Simulation summary

When monoclinic CoGa₂Se₃ in No. 12 is calculated with r2SCAN+rVV10, the largest site-resolved magnetic moment is 1.73 μ_B, the magnetization is 0.00 T, the abs(P(EF)) is 0.00 % and the min(E_non-FM) − EFM is -58 meV per magnetic atom.

We ran r2SCAN on tetragonal N₃TaWZr₃ in No. 129 and found that its formation enthalpy is -1.4 eV/atom.

We ran r2SCAN on Sr3La2As4 in Pnma and found that its cell volume per atom is 32 Å³/atom.

When orthorhombic NiS₅TiY in No. 55 is calculated with r2SCAN+rVV10, the density is 3.89 g/cm^3, the energy relative to the most stable decomposition products is 100 meV per atom, the crystal binding energy relative to isolated atoms is 5.07 eV/atom and the DOS at EF is 0.06 per eV per atom.

We ran r2SCAN on monoclinic O₆RuY₂Zn in No. 11 and found that its cell volume per atom is 12 Å³/atom.

We ran r2SCAN on orthorhombic CaHNi₂Si in No. 63 and found that its formation enthalpy is -0.6 eV/atom.

We ran r2SCAN+U on La4Cu3WO12 in P63/mmc and found that its formation enthalpy is -2.6 eV/atom.

We ran HSE06 on trigonal Cd₄O₉Ta₂ in No. 165 and found that its theoretical smallest direct band-gap energy Eg,dir is 3.94 eV.

We ran r2SCAN on the (101) surface plane of tetragonal Mn₂ScTi₄ in No. 139 and found that its surface energy per unit area is 1.7 J m⁻².

We ran r2SCAN+rVV10 on trigonal CuPtSe₂ in No. 156 and found that its net magnetic moment μ is 0.0 Bohr magnetons per atom.

We ran r2SCAN+U on orthorhombic MgNiO₄Zr in No. 51 and found that its largest site-resolved magnetic moment is 1.65 μ_B, its magnetization is 0.00 T and its min(E_non-FM) − EFM is -119 meV per magnetic atom.

We ran r2SCAN+U+rVV10 on Ni2SnO5 in P-3m1 (remark: the magnetic order is undecided) and found that its net magnetic moment μ is 0.2 Bohr magnetons per atom.

When orthorhombic CoGe₄Mn₉ in No. 23 is calculated with r2SCAN, the net magnetic moment μ is 0.1 Bohr magnetons per atom.

We ran r2SCAN on monoclinic AlBiGe in No. 9 and found that its formation enthalpy is 0.1 eV/atom.

We ran r2SCAN+rVV10 on orthorhombic O₂TeZn₃ in No. 36 and found that its formation enthalpy is -1.1 eV/atom.

When La2Pd2S5 in I4/m is calculated with r2SCAN+rVV10, the formation enthalpy is -1.5 eV/atom.

When the (211) surface plane of monoclinic Ca₂O₆RuTc in No. 14 is calculated with r2SCAN, the surface energy per unit area is 1.5 J m⁻².

We ran r2SCAN on orthorhombic Mn₂N₃P in No. 36 and found that its compression modulus is 164 GPa.

When Bi2FeTe5 in P1 is calculated with r2SCAN+rVV10, the formation enthalpy is -0.2 eV/atom.

When cubic As₂₄CaFe₈ in No. 200 is calculated with r2SCAN (remark: the magnetic order is undecided), the net magnetic moment μ is 0.0 Bohr magnetons per atom.

We ran r2SCAN+rVV10 on trigonal Nb₂Se₅Zn₂ in No. 164 (non-spin-polarized) and found that its cell volume per atom is 21 Å³/atom.

When orthorhombic Mn₂Pt in No. 63 is calculated with r2SCAN, the compression modulus is 137 GPa.

We ran r2SCAN on Mn2Ga6P in R-3m and found that its theoretical bandgap is 0.0 eV.

When tetragonal CoHfS₃ in No. 123 is calculated with r2SCAN+rVV10, the theoretical bandgap is 0.0 eV.

We ran PBEsol+DMFT at 600 K with a fixed double counting on tetragonal Al₂Be₃Co₂Rh₄ in No. 107 and found that its magnetic-ion share of the DMFT DOS at the gap edge where that share is smaller (0 if gapless or if a wide band sets the gap) is 0.00 %.

We ran r2SCAN on tetragonal AgAl₂Cr in No. 123 and found that its net magnetic moment μ is 0.0 Bohr magnetons per atom.

When Zr2WO7 in P1 is calculated with r2SCAN+rVV10, the theoretical bandgap is 2.1 eV.

When hexagonal Ge₃MoP₅ in No. 194 is calculated with r2SCAN, the theoretical smallest direct band-gap energy Eg,dir is 0.74 eV.

We ran r2SCAN on orthorhombic Br₂SeSi in No. 33 and found that its compression modulus is 6 GPa.

We ran r2SCAN+DMFT at 600 K with a fixed double counting on tetragonal Fe₁₀Sn₅Ta₂Ti₃ in No. 139 (double counting: fixed, bands: r2scan, kelvin: 600) and found that its magnetic-ion share of the DMFT DOS at the gap edge where that share is smaller (0 if gapless or if a wide band sets the gap) is 0.00 %.

We ran r2SCAN on the (201) surface plane of tetragonal Ga₃Mn₄Zn in No. 123 and found that its work function is 4.5 eV.

We ran r2SCAN+U on La2MgNiO5 in P21/m and found that its theoretical smallest direct band-gap energy Eg,dir is 3.27 eV.